Q: What does DFT-r2SCAN give for the recoil ejection of GeF3 from the surface of initially clean Ge(100)-p(2×2) (asymmetric dimers) with 15.6 F/nm² added (kick along the outward normal to the group GeF3 as a whole, which has 1 Ge-Ge bond to the surface and whose Ge lies 1.12 Å below the highest atom, 1.28 nm² cell at 0 K)?
A: The length of its Ge-Ge bond to the surface (before the kick) is 2.41 Å, the mean Ge-F bond length within the group (before the kick) is 1.75 Å and the total Bader charge of the group (before the kick) is -0.15 e.

Task: estimate the HSE06 ΔSCF on r2SCAN+rVV10 geometries result for an N atom (in C8H26N4Zr; bonded to 2 C and Zr; one of 2 alike) of reacted Zr(NMe2)4 (turned into C8H26N4Zr (with H2 from the slab, on O)) on monoclinic HfO₂(001) hydroxylated to 7.6 bridged OH groups/nm² (coverage 0.95 per nm²) (remark: not checked against measurements; other products may be lower).
Answer: core-level N 1s binding-energy shift (relative to N bonded to 2 C and Zr in gaseous Zr(NMe2)4) 0.24 eV